Formula	Symmetry	Case	experiment	Method	Remark	Result
orthorhombic potassium rhodanide	-	-	refractive index 1.66 (at 589 nm)	DFT-HSE06	-	electronic permittivity 2.73; refractive index 1.65; birefringence 0.217; reflectance below the gap 0.060; electronic polarisability 7.31 Å³ per formula unit
high quartz (silicon dioxide)	-	conduction-band electrons	-	HSE06 + SOC	-	Seebeck coefficient at 600 K (doping 1e+18 per cm³) -500 μV/K; Seebeck coefficient at 600 K (doping 1e+19 per cm³) -305 μV/K; Seebeck coefficient at 600 K (doping 1e+20 per cm³) -129 μV/K
La2W2O9	P-1	holes	-	HSE06 + SOC	-	Seebeck coefficient at 600 K (doping 1e+18 per cm³) 720 μV/K; Seebeck coefficient at 600 K (doping 1e+19 per cm³) 522 μV/K; Seebeck coefficient at 600 K (doping 1e+20 per cm³) 324 μV/K; Seebeck coefficient at 600 K (doping 1e+21 per cm³) 128 μV/K
BiIrSe	No. 198	evaluated at temperature T = 600 K	-	DFT-r2SCAN	-	lattice thermal conductivity 5.7 W/(m K); isotopically pure lattice thermal conductivity 5.7 W/(m K); lattice thermal conductivity in 100 nm grains 3.4 W/(m K); lattice thermal diffusivity 3.0 mm²/s; isochoric heat capacity 1.92 MJ/(m³ K); heat capacity weighted anharmonic linewidth percent of frequency 0.80
Sr4PtO6	No. 167	evaluated at temperature T = 600 K	-	DFT-r2SCAN	-	lattice thermal conductivity within one 100 nm grain (a) 1.7 W/(m K); lattice thermal conductivity within one 100 nm grain (b) 1.7 W/(m K); lattice thermal conductivity within one 100 nm grain (c) 1.9 W/(m K)
borcarite (Ca4Mg[B4O6(OH)6](CO3)2)	-	hole carriers	-	r2SCAN + SOC	The holes are so heavy that they may hop rather than move in bands, which the calculation assumes	Seebeck coefficient at 900 K (doping 1e+18 per cm³) 796 μV/K; Seebeck coefficient at 900 K (doping 1e+19 per cm³) 597 μV/K; Seebeck coefficient at 900 K (doping 1e+20 per cm³) 399 μV/K; Seebeck coefficient at 900 K (doping 1e+21 per cm³) 203 μV/K
Al5Sb3Te3	No. 25	-	-	r2SCAN+rVV10 and r2SCAN	-	largest longitudinal e 0.12 C/m²; largest longitudinal d 1.8 pC/N; largest shear d 4.2 pC/N; size of hydrostatic d 1.4 pC/N; largest longitudinal g 19.6 mV m/N; largest thickness coupling k2 0.2 %
rhombohedral double perovskite Ba2LaIrO6	-	-	-	DFT-r2SCAN	-	formation energy -2.53 eV/atom
Y3AlO6	No. 148	evaluated at temperature T = 300 K	-	DFT-r2SCAN	-	lattice thermal conductivity within one 100 nm grain (a) 5.8 W/(m K); lattice thermal conductivity within one 100 nm grain (b) 5.8 W/(m K); lattice thermal conductivity within one 100 nm grain (c) 5.0 W/(m K)
NiMnO2(OH)	No. 36	evaluated at temperature T = 300 K	-	r2SCAN+U	-	median speed (heat carriers along the worst direction) 3.1 km/s; median lifetime (heat carriers along the worst direction) 34 ps
EuCuGa3	I4mm	-	-	DFT-PBEsol	-	resistivity at 300 K (a) 19 μΩ cm; resistivity at 300 K (c) 18 μΩ cm
thallium metaphosphate (TlPO3)	No. 14	hole carriers	-	r2SCAN + SOC	-	highest power factor over relaxation time (300 K) 13 ×10¹⁰ W/(m K² s); highest power factor over relaxation time (600 K) 23 ×10¹⁰ W/(m K² s); highest power factor over relaxation time (900 K) 27 ×10¹⁰ W/(m K² s)